DFT results

* Heusler HfPd₂Sn, +1.6% biaxial strain in the (001) plane: r²SCAN+D3(BJ)+SOC volume 17.3 Å³ per atom
* HfZr2SiO8 [I-42m], at 5 GPa: HSE06 volume 10.4 Å³ per atom
* Os2AlInO8 [P-1]: MACE-MPA-0 (machine-learned potential) volume 11.1 Å³ per atom
* yttrium silver gold telluride (Y₂AgAuTe) [P6̄m2], at 6 GPa: PBEsol computed band gap 0.00 eV
* rutile SnO2 [P42/mnm], +1.5% biaxial strain in the (100) plane, other dimensions held: QSGW computed band gap 3.46 eV; vs measured: unstrained SnO2 (rutile, P42/mnm): band gap = 3.59 eV
* tungsten gallium carbide (W₂GaC) [R3m]: r2SCAN lowest optical phonon at the zone centre (negative if imaginary) 87.32 cm⁻¹
* TiTa2Mo [P4/mmm]: PBEsol lowest optical phonon at the zone centre (negative if imaginary) 80.10 cm⁻¹, resistivity from phonons at 300 K (in the basal plane) 25.20 μΩ cm, resistivity from phonons at 300 K (along c) 38.88 μΩ cm, electron-phonon coupling constant λ 1.109, electrons' mean free path at 300 K 2.348 nm
* L12 PtCu₃, +1% uniaxial strain along [110]: HSE06 volume 12.8 Å³ per atom
* ScBi₃Se₄Cl₄ [Cm]: r²SCAN+D3(BJ)-ATM hole mass (harmonic mean over directions) 1.716 m_e, energy of mixing from BiSeCl and ScSeCl in the P63mc structure -6.808 meV/atom
* Cd4SeS2Te [Cm]: PET-OMat-S (machine-learned potential) formation energy -0.57 eV per atom
* YSi₂NbO₈ [I4̄m2]: PBEsol formation energy -3.02 eV per atom
* NaCa2AsO [P4/mmm]: mBEEF formation energy -1.82 eV per atom
* cesium gold telluride (CsAu₃Te₂) [P3̄m1]: MACE-MPA-0 (machine-learned potential) (remark: doubtful: it relaxed to a cell whose proportions differ from the given one's by over 8%) shear modulus (Hill average) 3.52 GPa, Young's modulus (Hill average) 9.60 GPa, elastic constant C11 20.92 GPa, elastic constant C12 12.55 GPa, elastic constant C13 8.91 GPa, elastic constant C33 11.49 GPa
* Os2S5 [C2/m]: PBEsol shear modulus (Hill average) 29.79 GPa, Young's modulus (Hill average) 74.71 GPa, Poisson's ratio (Hill average) 0.254, longitudinal speed of sound in a polycrystal 3.725 km/s, transverse speed of sound in a polycrystal 2.139 km/s, elastic Debye temperature 261.9 K
* Mo6CoCu [Pm-3]: MACE-MPA-0 (machine-learned potential) formation energy 0.08 eV per atom
* Ba₂CaSnSe₂S₂ [P2/m]: PBEsol+D3(BJ) (remark: doubtful: it includes the strain energy of another functional's geometry) formation energy -1.70 eV per atom
* calcium bismuth selenide (Ca₃Bi₂Se₆) [R3̄m]: PBEsol (remark: doubtful: it includes the strain energy of another functional's geometry) formation energy -1.27 eV per atom
* Pt-Au compound Pt₅Au [P4/mmm]: TM density of states within about 0.2 eV of the Fermi level 1.462 states/eV per atom
* Pd-Zn-Ag compound Pd₁₀ZnAg [C2/m]: PBEsol lowest optical phonon at the zone centre (negative if imaginary) 95.23 cm⁻¹
* Ag-In-Sn compound AgInSn [Ima2]: LDA density of states within about 0.2 eV of the Fermi level 0.387 states/eV per atom
* rubidium sodium beryllium phosphide (RbNaBe₂P₂) [P4mm]: PBEsol electron effective mass 0.24 electron masses
* AuPt [P-6m2]: PBEsol lowest optical phonon at the zone centre (negative if imaginary) 112.7 cm⁻¹
* Lu₂BiSbO₆ [R3], -0.5% biaxial strain in the (0001) plane: r2SCAN volume 16.5 Å³ per atom
* Zr2CoAs4 [P-4m2]: PET-OMat-S (machine-learned potential) formation energy -0.72 eV per atom
* Hf-Pd-Au-Ga compound HfPdAuGa [F4̄3m]: MACE-MPA-0 (machine-learned potential) (remark: without LO-TO splitting) highest zone-center phonon 146 cm⁻¹
* NaLiAg₂HfS₄ [P4̄2m]: GW (G0W0 from r²SCAN) computed band gap 3.06 eV
* ruthenium zinc silicide (Ru₆ZnSi) [P4/mmm]: HISS (remark: without LO-TO splitting) highest zone-center phonon 275 cm⁻¹
* Co-Pd-Ni compound CoPdNi₂ [R3m]: r2SCAN volume 11.9 Å³ per atom
* silicon carbide (SiC) [Imm2], +1.5% biaxial strain in the (001) plane: SCAN0 computed smallest direct gap 3.355 eV; vs measured: unstrained SiC (cubic, F-43m): smallest direct gap = 6.0 eV (300 K)
* strontium platinum hydride (Sr₂PtH₄) [I4/mmm], +2% biaxial strain in the (001) plane: PBEsol (remark: without LO-TO splitting) highest zone-center phonon 1997 cm⁻¹
* LaAlTa2O8 [P2/m]: LDA (remark: doubtful: it includes the strain energy of another functional's geometry) formation energy -3.24 eV per atom
* Mg2Zn3Te5 [I4/mmm]: PBEsol volume 24.0 Å³ per atom